DFT results

DFT (PBEsol) predicts that monoclinic Cd5BeS3Te3 (Cm, no. 8) (-1.2% isotropic strain within the (001) plane) has a hole mass (harmonic mean over directions) of 0.259 m_e, an energy relative to the unstrained cell of 1.818 meV/atom and a mean in-plane stress, positive in tension of -0.843 GPa.
LDA+SOC gives tetragonal carbon diselenide (CSe2) (P42/mnm, no. 136) (at 2 gigapascals) (remark: doubtful) a hole mass (harmonic mean over directions) of 0.567 m_e.